compound, system, method, remark, ⁶⁷Zn C_Q [MHz]
amorphous InGaZnO4, "Zn atom (bonded to 3 O and 1 H; to 4 O without the defect; 1.75 Å from the defect) at an O vacancy holding one H (charge -1; as H on metal; the missing O was bonded to 1 In and 3 Zn; nearest metals Zn at 1.7 Å, Zn at 1.9 Å, Zn at 2.6 Å, In at 3.1 Å and Ga at 3.3 Å)", LAK on r2SCAN geometries, "such values missed their lab check; a learned potential made the glass; metals trap two of the electrons, and in HSE06 such forms are almost never as stable as charge +1", 24.1